DFT results

- Mg2AsI in #156: GGA-PBE theoretical smallest direct gap 1.608 eV